Calculated properties

| crystal | method | shortest distance to an Cu atom at the transition state of the lowest-barrier hop [Å] | height h at the TS of the most favorable hop, above the top atom of the clean surface [Å] | Bader charge at the transition state of the lowest-barrier hop [e] | abs(ms) of the adatom from Hirshfeld partitioning, saddle point of the lowest-barrier hop [μ_B] |
|---|---|---|---|---|---|
| H adatom on Cu(100) | r2SCAN+rVV10 | 1.64 | 1.10 | -0.29 | 0.00 |